## In<sub>2</sub>GaAl<sub>3</sub>N<sub>6</sub> (No. 8)
PBE+D3 results
computed band gap: 1.54 eV

## InGaSSe (No. 156), biaxially strained by +3% in the (0001) plane
HSE06@PBE results
remark: doubtful: a single step from semilocal orbitals may not be sound here
computed band gap: 0.74 eV